Computed values

At the r²SCAN+rVV10 level, Cs2PbAs2S6 [P-3m1] shows a centre of gravity of the occupied As 4s states with respect to the Fermi energy of -10.67 eV, an As 4p PDOS per atom integrated over occupied states of 2.8, a S 3p PDOS per atom integrated over occupied states of 4.6 and a centre of gravity of the occupied S 3p states with respect to the Fermi energy of -2.13 eV.
At the r2SCAN level, Au14SnSb [Amm2] shows a principal component of the electric field gradient at the tin site of 7.75 ×10²¹ V/m², an EFG asymmetry (Sn) of 0.33, a principal component of the electric field gradient at the antimony site of -6.08 ×10²¹ V/m², an EFG asymmetry (Sb) of 0.06, a Sb NQCC (absolute value) of 79.8 MHz and a highest pure quadrupole resonance frequency of antimony of 23.9 MHz.
At the r2SCAN level, Hf2MgRh4Zn [R-3m] shows a calculated Eg^SOC of 0.00 eV.
At the r2SCAN level, Ga3MgRh2 [Cmmm] shows a L* (CIELAB colour) of 74, a CIELAB a* (+ red, − green) of 6, a b* coordinate in CIELAB colour space of 22 and a CIELAB chroma of 22.
According to r2SCAN, Ag5Al3 [P1] has an interband ε2 at 0.5 eV of 81, an interband ε2 at 0.75 eV of 44, an interband ε2 at 1 eV of 35, an interband ε2 at 1.25 eV of 31, an interband ε2 at 1.5 eV of 28 and an interband ε2 at 2 eV of 20.
According to r2SCAN, Hf3Pd12Cu [P4/mmm] has a mean interband ε″ (800–2500 nm) of 20.
At the r²SCAN+U+rVV10 level, Cl8KSn2V [P-1] shows a magnitude of the spin contribution to the vanadium magnetic moment in the presence of SOC of 1.74 μ_B and a net spin moment with SOC of 2.00 μB per formula unit.
According to r2SCAN, Cl4Na2O2Pu [C2/m] has a me*[010] of 3.4 m_0.
At the HSE06 level, BaCaGe [Pnma] shows a calculated energy band gap of 0.67 eV.
According to HSE06, CeN5Pa4 [R-3m] has a highest Ce on-site moment magnitude within atom-centered spheres of 0.85 μ_B.
According to r2SCAN, Sr3Ge2B6O16 [P-1] has an O 2p PDOS per atom integrated over occupied states of 5.0 and an occupied O 2p band centre relative to the VBM of -2.81 eV.
At the r2SCAN level, FeIn2La [Cmcm] shows a La 5d projected DOS at the Fermi level (states/eV per La atom) of 0.67, a La 4f projected DOS at the Fermi level (states/eV per La atom) of 0.044, a Fe 3d projected DOS at the Fermi level (states/eV per Fe atom) of 0.54, an In 5s projected DOS at the Fermi level (states/eV per In atom) of 0.014 and an In 5p projected DOS at the Fermi level (states/eV per In atom) of 0.26.
According to r2SCAN, Cu5Ga2Pd [Pbam] has a formation energy from the elements of -0.19 eV atom⁻¹.
At the HSE06 level, Br8CrKSn2 [P-1] shows a highest Cr on-site moment magnitude within atom-centered spheres of 2.91 μ_B.
At the r2SCAN level, Mo2O8RbTm [C2/c] shows a volume of 13.1 A^3/atom.
According to r²SCAN+U, K2Cu(SO4)2·6H2O [P21/c] has a μ0M of 0.036 T.